{"formula": "Pb3S2Te", "sg": "No. 164", "case": "P3m1 ordering, 17% unlike pairs", "xc": "r²SCAN", "ΔE relative to the P-3m1 ordered structure (33% unlike pairs) [meV per atom]": 0.849}
{"formula": "Sn3SeTe2", "sg": "No. 156", "case": "P3m1 ordering, 33% unlike pairs", "xc": "GGA-PBEsol", "ΔE relative to the P-3m1 ordered structure (33% unlike pairs) [meV per atom]": 0.001}
{"formula": "Al3SbAs2", "sg": "No. 164", "case": "P3m1 ordering, 33% unlike pairs", "xc": "SevenNet-0 (machine-learned potential)", "ΔE relative to the P-3m1 ordered structure (33% unlike pairs) [meV per atom]": 2.046}